{"formula": "Zr6IrZn3", "sg": "P21/m", "xc": "DFT (r2SCAN)", "states at the Fermi level [per eV per atom]": 0.73}
{"formula": "lanthanum nickel indium silicide La2Ni3InSi4", "sg": "P-4m2, #115", "xc": "DFT (r2SCAN)", "states at the Fermi level [per eV per atom]": 0.36}